Task: estimate the HSE06@PBE result for α-Ge3N4.
Answer: theoretical band gap 3.4 eV

Q: What does HSE06@PBE give for PtS4Sn in P2/m (pressurized to 1 GPa)?
A: The theoretical direct band gap is 1.433 eV.

Q: What does PET-OMAD-S (machine-learned potential) give for In3GaAs4 in P3m1?
A: The E_f is -0.2 eV atom⁻¹.

Task: estimate the PBEsol result for CdS2Zn in P-4m2.
Answer: theoretical band gap 1.4 eV

Task: estimate the PBE+D3(BJ) result for INbP in P-6m2.
Answer: density of states within about 0.2 eV of the Fermi energy 0.955 states/eV per atom

Q: What does PBE give for V2PtNiSi4 in Pm (remark: doubtful: it includes the strain energy of another functional's geometry)?
A: The E_f is -0.3 eV atom⁻¹.

Q: What does RPBE give for WC-type MoN in P-6m2?
A: The E_f is -0.2 eV atom⁻¹.
Experiment gives MoN (phase not stated) a formation enthalpy of -17 kcal/mol, or -0.369 eV/atom.

Task: estimate the r2SCAN+rVV10 result for TiSSe in P3m1 (on the lattice of SnSSe).
Answer: theoretical band gap 0.5 eV

Task: estimate the PBEsol result for CdAlGaTe4 in I-4.
Answer: theoretical band gap 1.3 eV

Q: What does PBE give for Mo3ReS8 in Pmm2 (remark: doubtful: it includes the strain energy of another functional's geometry)?
A: The E_f is -0.7 eV atom⁻¹.

Q: What does PBEsol give for GaS4V in Cmmm?
A: The mass density is 3.763 g/cm3, the ⟨dNN⟩ is 2.318 angstrom, the lattice parameter along the a axis is 7.838 angstrom, the b-axis lattice constant is 8.287 angstrom, the c-axis length is 3.381 angstrom and the average distance from the S site to its 3 nearest neighbors is 2.361 angstrom.

Q: What does rigid-ion Morse (force field) give for Ba2O6TiZr in P4/mmm (+1% biaxial strain parallel to (001))?
A: The ΔE vs. the undeformed cell is 2.773 meV per atom and the average in-plane normal stress (+ tensile, − compressive) is 3.165 GPa.